La2ScZrPt2 [Ibam]; r²SCAN; platinum electric field gradient (Vzz): 14.2 ×10²¹ V/m²; ηQ(Pt): 0.10
HgSiTe3 [C2/m]; r2SCAN+rVV10; mercury electric field gradient (Vzz): 14.4 ×10²¹ V/m²; ηQ(Hg): 0.16; modulus of the mercury nuclear quadrupole coupling e²Qq/h: 135 MHz; highest-frequency Hg NQR line: 67.8 MHz; silicon electric field gradient (Vzz): -0.53 ×10²¹ V/m²; ηQ(Si): 0.26
AlIrCeH2 [P6_3/mmc, No. 194]; r²SCAN; iridium electric field gradient (Vzz): -5.79 ×10²¹ V/m²; ηQ(Ir): 0.20; modulus of the iridium nuclear quadrupole coupling e²Qq/h: 114 MHz; highest-frequency Ir NQR line: 57.5 MHz
La5Ir3In2 [I213]; r²SCAN; iridium electric field gradient (Vzz): 34.0 ×10²¹ V/m²; ηQ(Ir): 0.93; modulus of the iridium nuclear quadrupole coupling e²Qq/h: 671 MHz; highest-frequency Ir NQR line: 381 MHz
Ca4Ir6O19 [I23]; r²SCAN; iridium electric field gradient (Vzz): -12.1 ×10²¹ V/m²; ηQ(Ir): 0.08
Au2Rh3Ba8 [C2/m, No. 12]; r²SCAN; gold electric field gradient (Vzz): 5.03 ×10²¹ V/m²; ηQ(Au): 0.43; modulus of the gold nuclear quadrupole coupling e²Qq/h: 66.6 MHz; highest-frequency Au NQR line: 34.3 MHz
La2CoCuAu [Cmcm]; r²SCAN; gold electric field gradient (Vzz): 24.7 ×10²¹ V/m²; ηQ(Au): 0.54; modulus of the gold nuclear quadrupole coupling e²Qq/h: 327 MHz; highest-frequency Au NQR line: 171 MHz
AuKS2 [P4/mbm, No. 127]; r2SCAN+rVV10; gold electric field gradient (Vzz): 23.2 ×10²¹ V/m²; ηQ(Au): 0.45
HgOsBr6 [C2/c]; r2SCAN+rVV10; mercury electric field gradient (Vzz): -22.7 ×10²¹ V/m²; ηQ(Hg): 0.75; modulus of the mercury nuclear quadrupole coupling e²Qq/h: 213 MHz; highest-frequency Hg NQR line: 116 MHz; osmium electric field gradient (Vzz): 8.77 ×10²¹ V/m²; ηQ(Os): 0.56
RbHgTaBr6 [P-31c]; r2SCAN+rVV10; mercury electric field gradient (Vzz): 2.66 ×10²¹ V/m²; ηQ(Hg): 0.00
PtTi6Sb2 [P-62m, No. 189]; r²SCAN; platinum electric field gradient (Vzz): 35.2 ×10²¹ V/m²; ηQ(Pt): 0.00
La2AuGa3 [Pmm2]; r²SCAN; gold electric field gradient (Vzz): 42.0 ×10²¹ V/m²; ηQ(Au): 0.29; modulus of the gold nuclear quadrupole coupling e²Qq/h: 556 MHz; highest-frequency Au NQR line: 282 MHz
GaIrLa [P6_3/mmc, No. 194]; r²SCAN; iridium electric field gradient (Vzz): 31.7 ×10²¹ V/m²; ηQ(Ir): 0.00
YAuGa3 [I4mm]; r²SCAN; gold electric field gradient (Vzz): -10.7 ×10²¹ V/m²; ηQ(Au): 0.00; modulus of the gold nuclear quadrupole coupling e²Qq/h: 142 MHz; highest-frequency Au NQR line: 71.0 MHz
Bi2AuAgRb4 [C2/m, No. 12]; r2SCAN+rVV10; gold electric field gradient (Vzz): -42.7 ×10²¹ V/m²; ηQ(Au): 0.01; modulus of the gold nuclear quadrupole coupling e²Qq/h: 564 MHz; highest-frequency Au NQR line: 282 MHz
PtSbTe4 [P2/m, No. 10]; r2SCAN+rVV10; platinum electric field gradient (Vzz): -4.89 ×10²¹ V/m²; ηQ(Pt): 0.78
AlIr2Sc [P4/mmm, No. 123]; r²SCAN; iridium electric field gradient (Vzz): -5.84 ×10²¹ V/m²; ηQ(Ir): 0.00
Mg2RhAu [P4/mmm]; r²SCAN; gold electric field gradient (Vzz): -22.4 ×10²¹ V/m²; ηQ(Au): 0.00; modulus of the gold nuclear quadrupole coupling e²Qq/h: 296 MHz; highest-frequency Au NQR line: 148 MHz
IrPdIn2 [P4/mmm]; r²SCAN; iridium electric field gradient (Vzz): 6.77 ×10²¹ V/m²; ηQ(Ir): 0.00; modulus of the iridium nuclear quadrupole coupling e²Qq/h: 134 MHz; highest-frequency Ir NQR line: 66.8 MHz
Sr2Ca6PtAg [Fm-3m]; r²SCAN; silver electric field gradient (Vzz): 0.00 ×10²¹ V/m²
Hf2IrAu3 [P4mm]; r²SCAN; iridium electric field gradient (Vzz): -24.9 ×10²¹ V/m²; ηQ(Ir): 0.00; modulus of the iridium nuclear quadrupole coupling e²Qq/h: 491 MHz; highest-frequency Ir NQR line: 245 MHz
PtCu4Zn5 [P4/mmm]; r²SCAN; platinum electric field gradient (Vzz): 8.03 ×10²¹ V/m²; ηQ(Pt): 0.00
Zn3Pt2Sr4 [C2/m, No. 12]; r²SCAN; platinum electric field gradient (Vzz): 18.2 ×10²¹ V/m²; ηQ(Pt): 0.28
LaAuSi [Immm]; r²SCAN; gold electric field gradient (Vzz): 48.5 ×10²¹ V/m²; ηQ(Au): 0.06